Simulation summary

At the PBEsol ΔSCF on r2SCAN+rVV10 geometries level, a C atom (bonded to 3 H and In, and to Hf of the surface) of intact adsorbed InMe3 on HfO<sub>2</sub>(-111) (monoclinic, clean surface) (0.76 nm⁻² coverage) (remark: not checked against measurements) shows a C 1s CLS (ref.: C bonded to 3 H and In in InMe3 gas) of -0.79 eV. According to r2SCAN ΔSCF on r2SCAN+rVV10 geometries, a C atom (in C2H6N; bonded to 3 H and N; C-N 1.47 Å) of the adsorbed product of the step Hf(NMe2)4 → Hf(NMe2)3* + NMe2* on bare AlN (10-10) substrate (1.08 nm⁻² coverage) (remark: not checked against measurements; the product may have lower forms) has a C 1s core-electron binding energy shift (ΔCEBE) relative to C coordinated by 3 H and one N in the free TDMAH molecule of -1.02 eV, an initial-state (IS) shift of the C 1s core-electron binding energy from that of C attached to 3 H and N in gaseous Hf[N(CH₃)₂]₄ of 0.20 eV and an electronic relaxation contribution to the carbon 1s core-electron binding energy shift relative to C bound to 3 H and N in gas-phase Hf[N(CH3)2]4 of -1.22 eV. According to r2SCAN ΔSCF on r2SCAN+rVV10 geometries, a C atom (bonded to 3 H and N) of intact adsorbed HNEtMe on bare NiAl (110) substrate (1.08 nm⁻² coverage) (remark: not checked against measurements; the hole is probably overscreened in this small cell) has a core-level C 1s binding-energy shift (relative to C bonded to 3 H and N in gaseous HNEtMe, after adding the adsorbate-free surface's work function) of -0.45 eV and a final-state (screening) part of the C 1s shift (relative to C bonded to 3 H and N in gaseous HNEtMe, after adding the adsorbate-free surface's work function) of -2.16 eV. At the PBEsol ΔSCF on r2SCAN+rVV10 geometries level, a C atom (in C6H16HfN2; bonded to 3 H and N; one of 2 alike) of the adsorbed product of the step O-H* + O-Hf(NEtMe)3* → (O)2Hf(NEtMe)2* + HNEtMe (earlier: Hf(NEtMe)4 binds at O-H and loses NEtMe as HNEtMe) on am-SiO<sub>2</sub> with a surface OH concentration of 4.1 per nm² (0.69 nm⁻² coverage) (remark: not checked against measurements; one small patch, and a learned potential made the glass; the surface is metastable, as it has a lower form; the product may have lower forms) shows a binding-energy offset of the C 1s photoemission line from that of C bonded to one N and 3 H in Hf(NMeEt)4 gas of 0.18 eV.